{"compound": "Sc5InN6", "space_group": "C2/m", "system": "C substituting for N (next to 1 In and 5 Sc), 1 in 12", "method": "r2SCAN", "remark": "doubtful: it includes the strain energy of another functional's geometry", "substitution energy [eV]": 3.95}
{"compound": "TiNbAl6", "space_group": "P4/mmm", "system": "Cd substituting for Al (next to 8 Al and 4 Nb), 1 in 24", "method": "rev-vdW-DF2", "remark": "doubtful: it includes the strain energy of another functional's geometry", "substitution energy [eV]": 1.39}